Compound & Symmetry & Case & Method & Remark & Formation energy E$_f$ [eV] \\
\hline
Zr$_3$CN & R$\bar{3}$ & neutral C interstitial (C$_\text{i}$), relative to the pure elements, supercell of 30 atoms & r²SCAN & - & -1.71 \\
SiGe$_5$N$_8$ & I$\bar{4}$ & neutral interstitial O atom (O$_\text{i}$), relative to the pure elements, supercell of 28 atoms & GGA-PBEsol & doubtful: it includes the strain energy of another functional's geometry & 1.20 \\
ScGa$_2$AlN$_4$ & P3m1 & neutral Al antisite on the Ga site (Al$_\text{Ga}$) (site 1 of 2), relative to the pure elements, supercell of 32 atoms & GGA-PBEsol & doubtful: it includes the strain energy of another functional's geometry & -1.74 \\
GaGeTe & - & neutral Ge-on-Te antisite in a sheet, 24-atom cell, from the pure elements & RPBE & doubtful: it includes the strain energy of another functional's geometry & 1.75 \\